{"formula": "CsCl-type SrTe", "sg": "Pm-3m", "xc": "HSE06", "atomic volume [Å3/atom]": 33.7}
{"formula": "PtCo6Rh", "sg": "P-6m2", "xc": "AM05", "theoretical band gap [eV]": 0.00}
{"formula": "Pd5Pt6Co", "sg": "Cmmm", "xc": "r2SCAN", "net magnetization [μB per atom]": 0.47}
{"formula": "ScAgSe2", "sg": "P3m1", "case": "keeping the AgAlSe2 lattice", "xc": "LDA", "CBM effective mass [m₀]": 0.58}